DFT results

Crystal; Symmetry; Case; Theory; Remark; WF [eV]
SnO; -; Sb dopant on a Sn site (Sb_Sn) in a sheet, 12.5% Sb; PBEsol; doubtful; 2.82
HfZrS2Te2; Pm; two-dimensional crystal, 1 layer; PBE+D3(BJ); doubtful; 4.63